Simulation summary

amorphous InGaZnO4 (cooled at 3 K/ps), O atom (bonded to 1 In, 1 Ga and 1 Zn; 3.68 Å from the defect) at an O vacancy (charge 0; the missing O was bonded to 1 In, 1 Ga and 1 Zn; nearest metals In at 1.7 Å, Zn at 2.0 Å, Ga at 2.1 Å, Zn at 2.8 Å and Ga at 3.1 Å); r2SCAN (remark: such values missed their lab check; a learned potential made the glass; it may ionize in a larger cell); C_Q(¹⁷O): 3.26 MHz; asymmetry parameter of the nuclear quadrupole interaction: 0.58